First-principles data

crystal	case	method	remark	average interatomic distance in the bonds that stretch [Å]	Cartesian spring constant between the bonded atoms along the internuclear axis [eV/Å²]
clean Ge(001)-2×1	band of the antisymmetric As-H stretch of AsH2 bonded to Ge (one mode per cell) at the reacting site after the step AsH3(g) → AsH2* + H* (at the two atoms of one dimer (bare Ge and bare Ge)), 2.6 nm² cell	r2SCAN+rVV10	the product may have lower forms	1.525	16.5